Calculated properties

When Ta at the coincidence interface of Rh(111) with two sheets of graphene (most stable site, one solute atom per 0.81 nm², matched at 13:16 surface cells, rotated by 13.9°, graphene strained by -1.6% and -1.6%) is calculated with r2SCAN+rVV10 (remark: an idealized interface, with no sites tried inside the graphene), the nearest Rh neighbour distance from the Ta solute is 2.61 Å, the Bader charge of the tantalum solute is 1.67 e, the Hirshfeld magnetic moment of the Ta solute is 0.00 μ_B and the Voronoi cell volume of the Ta solute is 13.5 Å3.